formula & space group & system & method & remark & theoretical largest eigenvalue gap in the neighborhood of the Fermi level [eV] \\
\hline
GeAs$_2$Te$_4$ & #166 & vanadium-on-germanium substitution, 1 in every 4 substituted & evGW0@r2SCAN & doubtful & 0.203 \\